First-principles data

Formula & Space group & System & Functional & Remark & Formation energy [eV per atom] \\
\hline
orthorhombic GeO$_6$Pb$_2$Zr & Amm2 & Amm2 ordering, 50% unlike pairs & GGA-PBEsol & doubtful: it includes the strain energy of another functional's geometry & -2.0 \\